With PBE0-D3(BJ)/SMD//B3LYP-D4, we obtain for Si(OH)2F–OSi(OH)3 + H2O (aqueous Si–O cleavage assisted by HF, SiO2 cluster model) (3 further explicit waters, etchant at 1 mol/L, associative path) (remark: this method missed its lab check) a Gibbs free energy of the reactant complex relative to the separated reactants at 25 °C of 4.5 kJ mol⁻¹, an activation free energy ΔG‡ from the isolated reactants to TS1 at 25 °C (H transfer with formation of the Si-O bond) of 55.5 kJ mol⁻¹, a Gibbs energy change from the separated reactants to the first intermediate (adduct) at 25 °C of 43.1 kJ mol⁻¹, a ΔG‡(TS2, H transfer) measured from the separated reactants at 25 °C of 55.9 kJ mol⁻¹, a Gibbs free energy of the second intermediate (adduct) relative to the separated reactants at 25 °C of 54.5 kJ mol⁻¹ and a relative Gibbs energy of TS3 (Si-O scission, 25 °C, separated reactants = 0) of 58.5 kJ mol⁻¹. With DFT (r2SCAN), we obtain for Ge on Si's site next to interstitial Fe in diamond cubic Si [Fd-3m] (net spin 3 μB at charge +1 and 2 μB at charge 0) (remark: the pair isn't bound at some charges) a ΔQ (+1/0) of 1.06 amu^½ Å and a maximum atomic displacement between charge states +1 and 0 of 0.10 Å. With ωB97M-V/C-PCM//B3LYP-D4, we obtain for the splitting of the Ge-Ge bond by aqueous F⁻ in the Ge(GeH3)(OH)2-GeH3 cluster representing germanium (2 further explicit waters, etchant at 1 mol/L, associative path) (remark: this method missed its lab check) a Gibbs free energy of the reactant complex relative to the separated reactants at 25 °C of 9.3 kJ mol⁻¹, a ΔG_TS1 relative to the sum of the isolated reactants (Ge–F bond making, T = 25 °C) of 31.7 kJ mol⁻¹, a Gibbs energy change from the separated reactants to the first intermediate (adduct) at 25 °C of 17.3 kJ mol⁻¹, a G_rel of the second TS (Ge–Ge bond rupture, 25 °C, zero at the isolated reactants) of 73.0 kJ mol⁻¹, a ΔG(IM2) relative to isolated reactants (bond cleaved, new group on central atom, T = 25 °C) of 64.0 kJ mol⁻¹ and a TS3 free energy referenced to the free reactants (H transfer, 25 °C) of 89.3 kJ mol⁻¹. Calculations on the ZrBr2–Br bond-breaking step ZrBr3* → ZrBr2* + Br* on Al-terminated D023-ZrAl3(110) with harmonic transition-state theory on optB88-vdW//rev-vdW-DF2 (remark: the same calculation in rev-vdW-DF2 missed its lab check on barriers) yield a log10 kf(200 °C) in s⁻¹ of 9.9, a log10 kf(300 °C) in s⁻¹ of 10.4, a log10 kf(400 °C) in s⁻¹ of 10.7 and a log10 kb (s⁻¹ per site, unit coverages) at 300 °C of 7.9.